Ti5Ni3 [P4/mmm], +1.2% (001) biaxial strain
functional: MS0
density of states N(E) averaged over approximately EF ± 0.2 eV: 0.921 states/eV per atom

Nb5Mn4Ru [P4/mmm]
functional: DFT (LDA)
remark: doubtful: the average over energy may be far from the value at the Fermi level itself, and can even change the other way
density of states N(E) averaged over approximately EF ± 0.2 eV: 0.569 states/eV per atom

LaMnSi2 [Cmcm]
functional: hybrid DFT (HSE06)
density of states N(E) averaged over approximately EF ± 0.2 eV: 0.218 states/eV per atom
DOS spin polarization near EF: 0.40 %
maximum spin magnetic moment on a single atom: 4.133 μ_B
experiment: ordered moment 2.07 μB (TbFeSi2 type, for Mn, neutron diffraction)

BSe [F-43m]
functional: MGGAC
density of states N(E) averaged over approximately EF ± 0.2 eV: 0.769 states/eV per atom
mean magnitude of the group velocity on the Fermi surface: 6.810 10⁵ m/s

PdIn5 [P4/mmm]
functional: optB88-vdW
density of states N(E) averaged over approximately EF ± 0.2 eV: 0.380 states/eV per atom

CaCuZnGe2 [I-4m2]
functional: r2SCAN+SOC
density of states N(E) averaged over approximately EF ± 0.2 eV: 0.184 states/eV per atom

VC [Cmcm], same cell size and shape as VB
functional: DFT (r2SCAN)
density of states N(E) averaged over approximately EF ± 0.2 eV: 0.714 states/eV per atom
mean magnitude of the group velocity on the Fermi surface: 3.977 10⁵ m/s

Ge3Si6C [R3m], +1% (0001) biaxial strain
functional: GFN1-xTB (tight binding)
density of states N(E) averaged over approximately EF ± 0.2 eV: 0.073 states/eV per atom